Calculations on a gain peak (mostly the O-H stretch of weakly hydrogen-bonded OH bonded to Si; the higher in wavenumber of 2 such) in the infrared difference spectrum (after less before, reacting groups only, field normal to the surface, 20 cm-1 line width) of the step La-O-H* + HfCl4 → La-O-HfCl3* + HCl (earlier: LaCp3 binds at O-H and loses Cp as CpH, then H2O replaces the grafted group's Cp with OH, releasing CpH (twice)) on OH-terminated α-cristobalite SiO$_{2}$(101) with 4.9 single Si-OH groups per nm² (1.6 nm² cell) with r²SCAN+rVV10 (remark: such values missed their lab check in r2SCAN+rVV10; other bonds also changed, which the equation doesn't show; the product may have lower forms) yield a ν̃_harm of 3727 cm⁻¹.
With r²SCAN+rVV10, we obtain for the band of the antisymmetric Mo-O stretch of O bonded to Mo and Y (2 modes per cell) at the reacting site after the step O-H* + MoO2Cl2 → O-MoO2Cl* + HCl on Y$_{2}$O$_{3}$(111) (bixbyite, hydroxylated, 3.1 bridging OH/nm²) (1.9 nm² cell) (remark: such values missed their lab check in r2SCAN+rVV10; the product may have lower forms) a harmonic vibrational frequency (intensity-weighted average) of 910 cm⁻¹ and a harmonic wavenumber ν̃ of the deuterated analogue (D instead of H) of 910 cm⁻¹.